{"compound": "TS for Zn-Te bond rupture in Zn(OH)(H2O)2-TeH (cluster model of ZnTe) by aqueous OH⁻", "system": "3 further explicit waters, etchant at 1 mol/L, hydrolysis; at this point: Zn-O forms and Zn-Te breaks", "method": "ωB97M-V/SMD//B3LYP-D4", "Zn-Te Wiberg bond order (bond to the leaving group)": 0.06, "intrinsic atomic orbital charge on the central Zn [e]": 1.52, "intrinsic atomic orbital charge on the leaving Te [e]": -0.83, "Zn-O Wiberg bond order (forming bond)": 0.09}